Calculated properties

a mean-field microkinetic model on r2SCAN+rVV10//rev-vdW-DF2 (worse than guessing on published processes) gives Mo thermal ALD on Mo(110) with MoF5 as the precursor and (CH3)3CNH2 as the co-reactant (doses: 10 Pa for 2 s then 100 Pa for 10 s, with 5 s purges) (remark: this model missed its lab check; no growth of Mo, with solid MoF3 favoured; that may be false, as this functional puts deposition too far uphill) a net Mo growth per cycle (300 °C) of 0.00 atoms/nm² and a net Mo growth per cycle (400 °C) of 0.00 atoms/nm².